Formula; Symmetry; System; Method; Remark; Result
ordered Hf0.5Zr0.5O2; Pc, No. 7; Mg–Al defect pair (Mg_Hf–Al_Hf), modeled as an ordered alloy; r2SCAN; "the host may rearrange around Al_Hf–Mg_Hf(0); the host may rearrange around Al_Hf–Mg_Hf(-1)"; (0/−) defect level above the top of the valence band 0.42 eV
MgO (magnesium oxide); -; Sc–B defect pair (Sc_Mg–B_Mg); r2SCAN; -; "(2+/+) defect level above the top of the valence band 4.40 eV; (+/0) defect level above the top of the valence band 5.02 eV; (0/−) defect level above the top of the valence band 4.94 eV"
monoclinic zirconia; P21/c, No. 14; H–Nb defect pair (H_i–Nb_Zr); HSE06; -; "(2+/+) defect level above the top of the valence band 3.59 eV; (2+/+) defect level below the bottom of the conduction band 1.61 eV; (+/0) defect level above the top of the valence band 3.63 eV; (+/0) defect level below the bottom of the conduction band 1.58 eV; (0/−) defect level above the top of the valence band 4.20 eV; (0/−) defect level below the bottom of the conduction band 1.01 eV"
wadsleyite (Mg2SiO4); Imma; Si vacancy; HSE06; further charges may be stable; "(2+/+) defect level above the top of the valence band 1.17 eV; (2+/+) defect level below the bottom of the conduction band 5.46 eV; (+/0) defect level above the top of the valence band 1.51 eV; (+/0) defect level below the bottom of the conduction band 5.12 eV; (0/3−) defect level above the top of the valence band 3.11 eV; (0/3−) defect level below the bottom of the conduction band 3.52 eV"
As1 Cu1 Ge1 S1; R3m, No. 160; Mg-for-Cu substitution (Mg_Cu); HSE06; -; "(+/0) defect level above the top of the valence band 0.37 eV; (+/0) defect level below the bottom of the conduction band 0.02 eV"
Cu2 Mg1 S4 Si1; I-42m, No. 121; Si-on-Mg antisite (Si_Mg); r2SCAN with HSE06 band edges; -; "(2+/+) defect level above the top of the valence band 0.97 eV; (2+/+) defect level below the bottom of the conduction band 2.01 eV; (+/0) defect level above the top of the valence band 1.16 eV; (+/0) defect level below the bottom of the conduction band 1.81 eV; (0/−) defect level above the top of the valence band 2.34 eV; (0/−) defect level below the bottom of the conduction band 0.64 eV"
K3 N11 P6; P4132, No. 213; O-for-N substitution (O_N), 12d site (0.12, 0.2, 0.45); DD-RSH-CAM; -; "(+/−) defect level above the top of the valence band 4.89 eV; (+/−) defect level below the bottom of the conduction band 2.06 eV"
orthorhombic CaZrO3; Pnma; O vacancy, site 4c at 0.46 0.25 0.61; r2SCAN with HSE06 band edges; further charges may be stable; "(2+/+) defect level above the top of the valence band 3.69 eV; (2+/+) defect level below the bottom of the conduction band 1.95 eV; (+/0) defect level above the top of the valence band 4.61 eV; (+/0) defect level below the bottom of the conduction band 1.03 eV"